Computed values

Cu1 Ge3 La3 (space group #44) (-3% biaxial strain in the (001) plane, other dimensions held) was studied in DFT (PBEsol), where its calculated bandgap energy equals 0.00 eV. Ge3 Pb5 Si2 (space group #160) (on the lattice of Sn5Ge3Si2) was studied in DFT (r2SCAN), where its calculated bandgap energy equals 0.00 eV. W2MoS3Se3 (space group Cm) was studied in GFN1-xTB (tight binding) (remark: doubtful: it relaxed to a cell whose proportions differ from the given one's by over 8%), where its calculated bandgap energy equals 1.42 eV. methane (space group #217) (at 1.5 GPa) was studied in DFT-LDA, where its calculated bandgap energy equals 7.72 eV. BaSrMgWO6 (space group F-43m) (at 7.5 GPa) was studied in DD-r²SCANH, where its calculated bandgap energy equals 5.10 eV. Within M11-L, MgZn3S2Se2 (space group P3m1) is found to have a calculated bandgap energy of 2.01 eV. Cd1 Mg2 O3 (space group #47) (on the lattice of Mg2ZnO3) was studied in DFT (PBEsol), where its calculated bandgap energy equals 1.53 eV. Within LDA (VWN), δ-Pd₂Al₃ (+2% biaxial strain in the (11-20) plane) is found to have a calculated bandgap energy of 0.00 eV. Within revPBE0, Cs2LuAgBr6 (space group Fm-3m) is found to have a calculated bandgap energy of 5.04 eV. Within hybrid DFT (HSE06), TaCuAl4 (space group P4/mmm) is found to have a calculated bandgap energy of 0.00 eV. Within HISS, Pd1 Pt1 Ti2 (space group #123) is found to have a calculated bandgap energy of 0.00 eV. Ca4 F4 Se1 Te1 (space group #65) (+1% biaxial strain in the (001) plane) was studied in hybrid DFT (HSE06), where its calculated bandgap energy equals 2.86 eV.